Simulation summary

Within PBEsol on rescaled r²SCAN geometries, interstitial B (B_i) in palladium silicide (Pd2Si) (P-62m) (in 1 bar B2H6 + 1 bar H2, provided no compound precipitates) (remark: not checked against measurements; beyond the dilute limit, so only a formal value) is found to have a log10 of the boron solubility (atoms per host atom) at 400 °C of -1.2 and a log10 of the boron solubility (atoms per host atom) at 800 °C of 1.4.
CoCl2* dissociation to CoCl* + Cl* on the Al/Co termination of CoAl(110), Cl-precovered at 6.6 nm⁻² (slab area 0.91 × 10⁻¹⁴ cm² per cell) was studied in harmonic transition-state theory on rev-vdW-DF2 (remark: this method missed its lab check on clean surfaces' barriers; the saddle has no imaginary mode on a rigid slab), where its log10 k_fwd (s⁻¹) at 200 °C equals 6.4, its log10 k_fwd (s⁻¹) at 300 °C equals 7.5, its log10 k_fwd (s⁻¹) at 400 °C equals 8.2, its log₁₀(k_−1/s⁻¹), reverse step, per site with θ = 1 for each reacting adsorbate, T = 300 °C equals 9.4 and its decadic logarithm of the reactive sticking coefficient at 300 °C in the absence of blocking by the layer equals 0.0.
An O atom (bonded to 4 Zn; 3.33 Å from the defect) at an O vacancy with one H 2.6 Å away (charge +1; as H on metal; the missing O was bonded to 1 In and 3 Zn; the metals nearest to the vacant site are Zn at 2.4 Å, Zn at 2.6 Å, Zn at 2.7 Å, In at 2.9 Å and Zn at 3.1 Å) in amorphous InZnO_x (In/Zn = 1/5) was studied in LAK on r²SCAN geometries (remark: such values missed their lab check; a learned potential made the glass; includes a lasting rearrangement of the glass), where its electric quadrupole coupling constant C_Q of the O-17 nucleus equals -2.46 MHz.
Mn substituting for Si at the Σ11 (113)[1-10] symmetric tilt grain boundary in fluorite NiSi2 (one solute atom per 0.72 nm²) was studied in DFT (PBEsol) (remark: not checked against measurements; the cut leaves faces that lie above the crystal's plain ones), where its ΔW_sep per solute atom (Rice-Wang), as-cleaved solute site, negative for embrittlement equals 1.64 eV.